Simulation summary

## Rb2HgGeSe4 (No. 121), (001) surface plane, 6.9 Å film
DFT (r2SCAN) results
calculated energy gap: 0.60 eV

## As5P (No. 39), freestanding sheet, 1 layer
rev-vdW-DF2 results
remark: doubtful
ionisation energy: 4.46 eV

## PtPS (No. 198)
rev-vdW-DF2 results
N(E) within ~0.4 eV of E_F: 0.489 states/eV per atom

## Ta3Mo3C4 (No. 99), neutral Ta-on-Mo antisite (site 1 of 3), 40-atom cell, from the pure elements
MACE-MPA-0 (machine-learned potential) results
formation enthalpy: -0.72 eV

## Nb8Co (No. 139), (100) surface plane, 14.4 Å film
HISS results
remark: doubtful
E_vac − E_F: 3.73 eV

## elemental silicon (No. 12), (110) surface plane, 10.8 Å film, hydrogen-capped
DFT (LDA) results
remark: doubtful: it includes the strain energy of another functional's geometry
surface energy referenced to the bulk and molecular H2: -0.022 J/m²

## copper indium ditelluride (No. 31), substitutional Cd impurity at the Cu site, 1 in 8
hybrid DFT (HSE06) results
remark: doubtful
ΔE_sub: 0.24 eV

## MgLaSn2 (No. 121), substitutional Sr impurity at the La site (12-fold site), 1 in 8
DFT-PBEsol results
ΔE_sub: 0.73 eV

## Al2AsSb (No. 8), substitutional Se impurity at the Sb site (site 1 of 3), 1 in 8
TM results
remark: doubtful: it includes the strain energy of another functional's geometry
ΔE_sub: -1.23 eV

## silicon(IV) sulfide (No. 14), substitutional I impurity at the S site (site 2 of 2), 1 in 24
TASK results
cell spin magnetic moment: 1 μB
max. atomic spin moment m_s: 0.306 μB

## Ag2TeS3 (No. 9), (010) surface plane, 11.4 Å film
hybrid DFT (HSE06) results
mean nearest-neighbour distance: 2.419 Å
film thickness t from the outermost nuclear positions: 10.55 Å
minimum nearest-neighbour distance: 2.342 Å

## AgSn4Se5 (I4/m), (110) surface, 6.5 Å film
hybrid DFT (HSE06) results
calculated energy gap: 0.00 eV

## AgSbSe (No. 62)
mBJ results
median photon energy of the optical transitions: 3.151 eV

## orthorhombic zinc germanium dinitride (No. 33), substitutional Au impurity at the Zn site, 1 in 8
TPSSh results
calculated maximum gap around the Fermi energy: 0.895 eV
calculated highest occupied to lowest unoccupied eigenvalue gap: 0.712 eV
cell spin magnetic moment: 1 μB
max. atomic spin moment m_s: 0.358 μB
experiment: undoped ZnGeN2 (Pna21): band gap = 3.2 eV

## Pd7GaAs2Te2 (No. 139), substitutional Se impurity at the Te site, 1 in 4
AM05 results
remark: doubtful: it includes the strain energy of another functional's geometry
ΔE_sub: 0.17 eV

## PdPtNi2Ge2 (No. 99)
DFT (r2SCAN) results
lattice parameter a: 3.625 Å
length of lattice vector c: 6.176 Å

## La6ZnBi2 (No. 189), (10-10) surface plane, 15.0 Å film
HISS results
calculated energy gap: 0.00 eV

## La3NiInS7 (No. 173)
DFT (r2SCAN) results
remark: not the ground state
max. atomic spin moment m_s: 1.425 μB

## Ca3Pd2Ag (No. 123), (110) surface plane, 7.5 Å film
DFT (r2SCAN) results
E_surf: 0.75 J/m²

## Y8C4Bi (C2/m), (110) surface, 10.4 Å film
hybrid DFT (HSE06) results
calculated energy gap: 0.00 eV

## K2SiAs2 (No. 72), substitutional Ga impurity at the Si site, 1 in 10
DFT (r2SCAN) results
lattice parameter a: 7.022 Å
cell length b: 13.33 Å
length of lattice vector c: 6.366 Å
average distance from the dopant site to its 4 nearest neighbors: 2.495 Å
lattice volume change on a per-atom basis: 0.537 %

## FeCo8Ni3 (No. 162), neutral Fe-on-Ni antisite (site 1 of 2), 36-atom cell
DFT (r2SCAN) results
average outward relaxation of the first-neighbor shell around the defect: 0.006 Å
largest displacement magnitude among host-lattice atoms: 0.014 Å

## YHOS (No. 11), (010) surface plane, 9.7 Å film
SCAN+rVV10 results
ionisation energy: 5.15 eV

## Pd3In (Pm-3m), Ta substituting for In, 1 in 8
HISS results
N(E) within ~0.4 eV of E_F: 0.327 states/eV per atom

## Zr4RuRh (No. 123), neutral Rh vacancy, 24-atom cell
hybrid DFT (HSE06) results
N(E) within ~0.4 eV of E_F: 0.626 states/eV per atom

## KClF6 (No. 148)
PET-MAD-S 1.6+D3(BJ) (machine-learned potential) results
E_f: -1.33 eV per atom

## Mg3HgO2S2 (C2)
TPSS results
remark: doubtful: it includes the strain energy of another functional's geometry
Hg2OS–Mg2OS mixing energy (I-42d endmembers as reference): -21.38 meV atom⁻¹

## Sc2Ni6Si, film with its surfaces parallel to the (100) planes, about 8 Å thick (on the ordered crystal's own axes), with Pt for the outermost Ni
vdW-DF-cx results
E_vac − E_F: 4.33 eV

## Li2HgSiSe4 (No. 121), (100) surface plane, 11.4 Å film
DFT (r2SCAN) results
calculated energy gap: 1.55 eV

## In2PAs (No. 29), (100) surface plane, 10.9 Å film
r2SCAN+SOC results
ionisation energy: 5.14 eV

## Pt5PdCu6 (No. 10), (001) surface plane, 6.5 Å film
HSE12s results
E_vac − E_F: 5.23 eV

## MgRh2Si (Fm-3m), neutral Si-on-Mg antisite, 32-atom cell
DFT (LDA) results
N(E) within ~0.4 eV of E_F: 0.510 states/eV per atom